HSE06 on r2SCAN+rVV10 geometries predicts that Sn-doped polar orthorhombic ZrO₂ (Pca2₁) with Sn on 12.5% of cation sites (fully relaxed, one Zr₂₈Sn₄O₆₄ SQS, uniform switching through the tetragonal P4_2/nmc structure) (remark: not checked against measurements) has a ferroelectric switching barrier of 38.4 meV per formula unit.
ωB97M-V/C-PCM//B3LYP-D4 predicts that the cleavage of the Si–Ge bond by aqueous OH⁻ in the SiHF₂-GeH₃ cluster model of SiGe (plus 3 explicit H2O, etchant conc. 1 M, proceeding associatively) (remark: this method missed its lab check; no saddle was found, so a constrained structure stands in for it) has a G(TS1) − G(separated reactants) for Si–O bond formation with H transfer at 25 °C of 36.0 kJ mol⁻¹.
r2SCAN-D4//ωB97X-D3(BJ) gives the gas-phase dissociative electron attachment e⁻ + BH2(SMe) → BH(SMe)⁻ + H (remark: not checked against measurements) a thermochemical reaction threshold ΔE(0 K) of 3.68 eV.
PBE0-D3(BJ)/SMD//B3LYP-D4 predicts that the aqueous cleavage of the Si-Si bond of Si(OSiH3)(SiH3)2-SiH3 (a cluster model of silicon under its native oxide) by F⁻ (plus 3 explicit H2O, etchant conc. 1 M, proceeding associatively) (remark: this method missed its lab check; the change with temperature is unreliable) has a log10 of the pseudo-first-order Eyring rate constant per bond in s⁻¹ at 80 °C and 1 mol/L etchant of -3.8.
harmonic transition-state theory on rev-vdW-DF2 predicts that the conversion of adsorbed Rh(acac)2 and adsorbed O to adsorbed Rh(CH₃C(O)CHC(CH₂)O)(acac) and adsorbed OH on Rh(211) (acac: acetylacetonate) (remark: this method missed its lab check on barriers; the barrier may be too low, as DFT didn't follow the whole path) has a log10 of the forward rate constant in s⁻¹ at 200 °C, per site at unit coverages of 0.9, a log10 of the forward rate constant in s⁻¹ at 300 °C, per site at unit coverages of 2.8, a log10 of the forward rate constant in s⁻¹ at 400 °C, per site at unit coverages of 4.2 and a log10(k_rev/s⁻¹) at 300 °C, per site at unit coverages of -1.2.
transition-state theory on optB88-vdW//r2SCAN+rVV10 gives (cyclopentadienyl)tris(dimethylamido)hafnium adsorbed on a full inhibitor layer of benzaldehyde (bound by benzaldehyde → C7H5O* + ½ H2; 2.5 per nm²), less one molecule per cell, on clean ruthenium (0001) surface (1.57 nm² supercell) (remark: not checked against measurements; with estimated vibrations) an Arrhenius parameter E_a of molecular desorption at 250 °C of 1.16 eV, a log10 of the rate constant for non-dissociative desorption in s⁻¹ at 150 °C of 5.2, a log10 of the rate constant for non-dissociative desorption in s⁻¹ at 250 °C of 7.9 and a log10 of the rate constant for non-dissociative desorption in s⁻¹ at 350 °C of 9.7.
scalar-relativistic MP2 predicts that a two-atom system of uncharged Mg and Pd in free space (lowest electronic state found, classical scattering, repulsive part of the potential, vs. center-of-mass energy) (remark: not checked against measurements) has a transport cross-section σ_tr at E = 100 eV of 3.56 Å² and a transport cross-section σ_tr at E = 300 eV of 2.13 Å².
r2SCAN on HSE06 geometries gives a vacancy in cubic diamond (C) (charge -2, spin 1, about C3v symmetry, nucleus: C with 4 C at 1.50 to 1.56 Å, 1.5 Å from the atom with the most spin, mean of 6 alike) an atomic spin population (Voronoi partitioning) of -0.001 electrons.